Simulation summary

ωB97X-D3(BJ) gives gaseous Mo(CO)2(NO)⁻ (singlet, anion of: dicarbonyl(nitrosyl)molybdenum) a Hirshfeld partial charge on molybdenum of 0.20 e, a Hirshfeld charge on each CO ligand of -0.35 e and a Hirshfeld charge on the nitrosyl ligand of -0.51 e.
r2SCAN+rVV10 predicts that a gain peak (mostly the O-H stretch of weakly hydrogen-bonded OH bonded to three Mg) in the infrared difference spectrum (after less before, reacting groups only, field normal to the surface, 20 cm-1 line width) of the step O-H* + MoO2Cl2 → O-MoO2Cl* + HCl on hydroxylated MgO(111), with 13.1 bridging OH per nm² (0.9 nm² cell) (remark: not checked against measurements; the product may have lower forms) has a gain in integrated IR intensity per cell, taken as that of one line of matching height of 73 km/mol.